When RbPb2I5 in I4/mcm is calculated with r2SCAN+D3(BJ) (remark: doubtful: it includes the strain energy of another functional's geometry), the formation energy per atom is -1.2 eV atom⁻¹. When AuNiZn2 in Fm-3m is calculated with PBEsol, the formation energy per atom is -0.2 eV atom⁻¹. We ran PBE on MoSSe3W in Cm (remark: doubtful: it includes the strain energy of another functional's geometry) and found that its formation energy per atom is -0.7 eV atom⁻¹. When Ba3Bi2La in Immm is calculated with RPBE (remark: doubtful: it includes the strain energy of another functional's geometry), the formation energy per atom is -0.7 eV atom⁻¹. When TaFePtNi in P4mm is calculated with PET-OMat-S (machine-learned potential), the formation energy per atom is -0.2 eV atom⁻¹. We ran PBE+U on Co2Ge2K2O7 in Ama2 and found that its formation energy per atom is -1.9 eV atom⁻¹. When AlBi2CuSe5 in P3m1 is calculated with PET-OMAD-S (machine-learned potential) (remark: doubtful: it includes the strain energy of another functional's geometry), the formation energy per atom is -0.4 eV atom⁻¹. We ran PBE+D3(BJ) on GaInTe2 in P6_3mc and found that its formation energy per atom is -0.3 eV atom⁻¹.